Simulation summary

compound; space group; case; functional; remark; electron effective mass m* [m₀]; experimental value
ordered Ba0.5Sr0.5ZrO3; R3m; -; GGA-PBE; -; 0.53; -
chalcopyrite magnesium silicon phosphide; I-42d; (001) plane strained biaxially by +3%; PBE+D3; -; 0.36; -
MgMn5S3Se3; P3m1; -; revPBE; doubtful; 2.99; -
In2GaAl4P7; Imm2; (001) plane strained biaxially by -0.5%; GGA-PBE; doubtful; 0.35; -
NaCl-type sodium bromide; -; -; r²SCAN; -; 0.33; -
6H-zinc selenide; P63mc; +3% axial strain along [1-100] at fixed cross-section; GGA-PBEsol; -; 0.09; unstrained ZnSe (zincblende, F-43m): electron mass = 0.14 m_e (300 K)
Ga2AlAs3; Imm2; (001) plane strained biaxially by +4.5%; AM05; doubtful: the gap is so narrow that the bands may be inverted; 0.03; -
ordered Hf0.75Ti0.25S2; P-3m1; -; rev-vdW-DF2; doubtful; 1.14; -